Simulation summary

According to r2SCAN+rVV10 with HSE06 band edges, BaS(100) covered by Ti5Te4(110) (remark: this method failed a lab check: a barrier's change between two metals on one substrate) has an n-type SBH of 0.843 eV and a p-type SBH of 2.22 eV. At the HSE06 + spin-orbit coupling level, Si0.96875Ge0.03125/Si on Si0.71875Ge0.28125(001) shows a conduction band offset Ec(Si) − Ec(Si0.96875Ge0.03125) of -0.0211 eV, a valence band offset Ev(Si0.96875Ge0.03125) − Ev(Si) of 0.0120 eV, a calculated Eg(Si0.96875Ge0.03125) of 0.949 eV and a calculated Eg(Si) of 0.940 eV. At the r²SCAN level, PaHfN2 [P4/mmm] shows an enthalpy of formation of -1.73 eV per atom. According to r2SCAN+rVV10, a Ba5Sb4(100)/KCl(100) stack, lattice match 2 has a work of separation of 0.297 J/m², a shortest film–substrate distance of 3.08 Å and an interface dipole of 2.11 eV. At the r2SCAN+rVV10 level, Fm-3m Au(111) on Fm-3m RbBr(100) shows a shortest film–substrate distance of 3.21 Å and an interface dipole of 1.31 eV. According to r2SCAN+rVV10, a cubic ZnS(110)/SbI3(01-12) stack, lattice match 3 has a work of separation of 0.200 J/m², a shortest film–substrate distance of 2.79 Å and an interface dipole of 0.297 eV. At the r²SCAN level, tetragonal inverse spinel Mg2SnO4 shows an enthalpy of formation of -2.51 eV per atom. According to r2SCAN+rVV10, a CaF2(111)/Bi2Ti4O11(201) stack has a work of separation of 0.861 J/m², a shortest film–substrate distance of 1.93 Å and an interface dipole of -0.831 eV. In experiments on Ta on Ta2O5, the Schottky barrier for electrons is 1.5 eV (passive or anodic film on its parent metal, in electrolyte, internal photoemission). According to r2SCAN+rVV10 with HSE06 band edges, B-type pentoxide-structured Ta2O5(111) with a Ta(110) overlayer has an n-type SBH of 0.485 eV. At the r²SCAN level, an IrLa gate electrode on amorphous Al2O3 (remark: a learned potential made the glass) shows a work function of the metal surface exposed by separating the interface of 2.50 eV and an unrelaxed Wad of 2.22 J/m². At the r2SCAN+rVV10 level, a MnAs(10-10)/SrTiO3(110) stack (remark: this method failed a lab check: work of separation) shows a work of separation of 0.672 J/m². At the r2SCAN+rVV10 level, a TiN(100)/Sr2B2O5(001) stack (remark: this method failed a lab check: work of separation) shows a work of separation of 0.867 J/m². At the r2SCAN+rVV10 level, a Nb(110)/NaCl(100) stack (remark: this method failed a lab check: work of separation) shows a work of separation of 0.420 J/m². At the r2SCAN+rVV10 with HSE06 band edges level, 1L-antimonene on a RuO2(110) electrode (remark: the sheet didn't stay whole; this method failed a lab check: a barrier's change between two contacts, against spectra) shows an n-type SBH of 1.07 eV and a p-type SBH of 0.404 eV. At the r2SCAN+rVV10 level, a TiAl(110)/MgO(100) stack (remark: this method failed a lab check: work of separation) shows a work of separation of 0.645 J/m². According to r2SCAN+rVV10, Fm-3m Ag(100) on Fd-3m ZnGa2O4(100) (remark: this method failed a lab check: work of separation) has a work of separation of 1.19 J/m². According to r²SCAN, Hf9HgSn2 [P63/mmc] has a work of adhesion to the (001) face of MgO calculated with the r²SCAN meta-GGA of 0.76 J/m². At the r2SCAN+rVV10 with HSE06 band edges level, InTaO4(010) on Ta2O5(111) shows a valence band offset Ev(InTaO4) − Ev(Ta2O5) of -0.266 eV and a conduction band offset Ec(InTaO4) − Ec(Ta2O5) of 0.407 eV. At the r2SCAN+rVV10 with HSE06 band edges level, P41212 TeO2(101) on Imm2 SrSi6N8(100) shows a valence band offset Ev(TeO2) − Ev(SrSi6N8) of 0.0372 eV and a conduction band offset Ec(TeO2) − Ec(SrSi6N8) of -0.279 eV. At the r2SCAN+rVV10 level, a Cr5B3(101)/AlGaAs2(001) [zincblende (100)] stack, lattice match 4 shows a shortest film–substrate distance of 2.14 Å and an interface dipole of 0.363 eV. At the r2SCAN+rVV10 level, a Rb2S(111)/Rb2Se(111) stack shows a work of separation of 0.460 J/m², a shortest film–substrate distance of 3.31 Å and an interface dipole of 0.0456 eV. According to r²SCAN, TiIr3Al2 [P4/mmm] has a calculated band gap of 0.00 eV. At the r²SCAN level, Hf2ZrO3 [P-62m] shows an enthalpy of formation of -2.81 eV per atom. According to r²SCAN, Ta7C3 [P63] has a net spin moment of 0.00 μB per atom.